| formula | space group | system | theory | remark | result |
|---|---|---|---|---|---|
| (100) Mo2Sb3 surface | C2/m | 17.8 Å film | DFT-LDA | doubtful: it includes the strain energy of another functional's geometry | surface energy σ 0.86 J m-2 |
| CuSn4Ti | P4/mcc | Nb substituting for Ti, 1 in 4 | SOGGA | doubtful: it includes the strain energy of another functional's geometry | energy of substitution 0.32 eV |
| ordered ScAs0.5Sb0.5 | P6_3/mmc | neutral As antisite on the Sb site, 32-atom cell | HISS | doubtful | DOS within ~0.4 eV of EF 0.097 states/eV per atom |
| Ba3Ga3NbO14Si2 | P321 | Sb substituting for Si, 1 in 4 | r2SCAN+rVV10 | - | energy of substitution 7.28 eV |
| (101) ordered CoGa0.8Al0.2 surface | P4/mmm | 5.6 Å film | GGA-PBEsol | - | E_vac − EF 4.18 eV |
| Ag2AlHgSc4 | C2/m | - | DFT-LDA | - | DOS within ~0.4 eV of EF 0.937 states/eV per atom |
| (100) AmClO surface | P4/nmm | 5.9 Å film | HSEsol | doubtful | calculated energy band gap 2.00 eV |
| Au8In | C2/m | - | GGA-PBEsol | - | mean atomic volume 17.4 Å3/atom |